DFT results

gas-phase dissociative electron attachment e⁻ + AlCl2(NHMe) → AlCl(NHMe) + Cl⁻; CCSD(T)//ωB97X-D3(BJ) (remark: not checked against measurements); 0 K thermochemical threshold energy 1.58 eV
the gas-phase dissociative ionization e⁻ + BrF → Br + F⁺ + 2 e⁻; CCSD(T)//ωB97X-D3(BJ) (remark: not checked against measurements); 0 K thermochemical threshold energy 19.82 eV
EI fragmentation RuO(OH) + e⁻ → [OH]⁺ + RuO + 2e⁻ (gas phase); r2SCAN-D4//ωB97X-D3(BJ) (remark: not checked against measurements; a ground state's spin is unsure); 0 K thermochemical threshold energy 16.54 eV
reaction InCl3(NH3)(g) + e⁻ → InCl2(NH3)⁻(g) + Cl(g); PBE0-D3(BJ)//ωB97X-D3(BJ) (remark: not checked against measurements); 0 K thermochemical threshold energy 1.31 eV
gas-phase dissociative electron attachment e⁻ + SnEt2Cl → SnEtCl + C2H5⁻; ωB97M-V//ωB97X-D3(BJ) (remark: not checked against measurements); 0 K thermochemical threshold energy 1.49 eV
the gas-phase ion-pair formation e⁻ + CoHF2 → CoF2⁺ + H⁻ + e⁻; ωB97M-V//ωB97X-D3(BJ) (remark: not checked against measurements); 0 K thermochemical threshold energy 11.68 eV
gas-phase dissociative electron attachment e⁻ + SiH3(NEt2) → SiH2(NEt2) + H⁻; CCSD(T)//ωB97X-D3(BJ) (remark: not checked against measurements); 0 K thermochemical threshold energy 3.06 eV
the gas-phase dissociative ionization e⁻ + GeHBr → GeH + Br⁺ + 2 e⁻; r2SCAN-D4//ωB97X-D3(BJ) (remark: not checked against measurements); 0 K thermochemical threshold energy 15.35 eV
gas-phase ion-pair formation e⁻ + Ir(thd) → Ir⁻ + thd⁺ (rearranged) + e⁻, thd: 2,2,6,6-tetramethyl-3,5-heptanedionato; r2SCAN-D4//ωB97X-D3(BJ) (remark: not checked against measurements); 0 K thermochemical threshold energy 8.01 eV
reaction IrO2F2(g) + e⁻ → IrO2F⁻(g) + F(g); CCSD(T)//ωB97X-D3(BJ) (remark: not checked against measurements; some of this molecule's thresholds have a large triples correction); 0 K thermochemical threshold energy -0.60 eV
gas-phase ion-pair formation e⁻ + BMe2(NH3) → BMe2⁻ + NH3⁺ + e⁻; B2GP-PLYP-D3(BJ)//ωB97X-D3(BJ) (remark: not checked against measurements); 0 K thermochemical threshold energy 10.86 eV
gas-phase dissociative electron attachment e⁻ + NEt → CH3CHN + H⁻, parent molecule: ethylnitrene; B2GP-PLYP-D3(BJ)//ωB97X-D3(BJ) (remark: not checked against measurements); 0 K thermochemical threshold energy 0.74 eV
fragmentation of gaseous SnF2(OH) into SnF2 and OH⁻ upon electron capture; r2SCAN-D4//ωB97X-D3(BJ) (remark: not checked against measurements); 0 K thermochemical threshold energy 0.10 eV
gas-phase dissociative ionization e⁻ + Ni(CO)2(thf) → Ni(CO)(thf)⁺ + CO + 2 e⁻, thf: tetrahydrofuran; ωB97M-V//ωB97X-D3(BJ) (remark: not checked against measurements; far from the other functionals; the double hybrid and the other functionals disagree); 0 K thermochemical threshold energy 7.01 eV
gas-phase electron-impact dissociative ionization AlFCl + e⁻ → F⁺ + AlCl + 2e⁻; ωB97M-V//ωB97X-D3(BJ) (remark: not checked against measurements); 0 K thermochemical threshold energy 21.86 eV
polar dissociation of an isolated FeI(CO)2 molecule to FeI(CO)⁻ and CO⁺ by electron impact; PBE0-D3(BJ)//ωB97X-D3(BJ) (remark: not checked against measurements); 0 K thermochemical threshold energy 13.42 eV
gas-phase ion-pair formation e⁻ + GaMe(OEt) → GaMe⁺ + OEt⁻ + e⁻; CCSD(T)//ωB97X-D3(BJ) (remark: not checked against measurements); 0 K thermochemical threshold energy 8.57 eV
gas-phase dissociative ionization e⁻ + GaH3(thf) → GaH2(thf) + H⁺ + 2 e⁻, thf: tetrahydrofuran; r2SCAN-D4//ωB97X-D3(BJ) (remark: not checked against measurements); 0 K thermochemical threshold energy 17.04 eV
gas-phase dissociative ionization e⁻ + SiF2(OEt) → SiF(OEt)⁺ + F + 2 e⁻; B2GP-PLYP-D3(BJ)//ωB97X-D3(BJ) (remark: not checked against measurements); 0 K thermochemical threshold energy 13.74 eV
the gas-phase dissociative ionization e⁻ + Zn(OAc)2 → Zn(OAc) + OAc⁺ (rearranged) + 2 e⁻; r2SCAN-D4//ωB97X-D3(BJ) (remark: not checked against measurements); 0 K thermochemical threshold energy 12.11 eV
gas-phase dissociative electron attachment e⁻ + NiPr2 → NiPr + iPr⁻, parent molecule: diisopropylaminyl radical; ωB97M-V//ωB97X-D3(BJ) (remark: not checked against measurements); 0 K thermochemical threshold energy 3.36 eV
the gas-phase ion-pair formation e⁻ + AlH3(CO) → AlH3⁻ + CO⁺ + e⁻; B2GP-PLYP-D3(BJ)//ωB97X-D3(BJ) (remark: not checked against measurements); 0 K thermochemical threshold energy 14.17 eV
the gas-phase dissociative electron attachment e⁻ + GaCl(NMe2)2 → Ga(NMe2)2⁻ + Cl; PBE0-D3(BJ)//ωB97X-D3(BJ) (remark: not checked against measurements); 0 K thermochemical threshold energy 2.93 eV
the gas-phase dissociative ionization e⁻ + Rh(OAc)2 → Rh(OAc) + OAc⁺ (rearranged) + 2 e⁻; PBE0-D3(BJ)//ωB97X-D3(BJ) (remark: not checked against measurements); 0 K thermochemical threshold energy 11.79 eV